PBEsol gives trigonal Zr10AlGaSi6 [P-31m] an E_f of -0.80 eV atom⁻¹.
SevenNet-0 (machine-learned potential) predicts that PbBi [P-6m2] has an E_f of 0.03 eV atom⁻¹.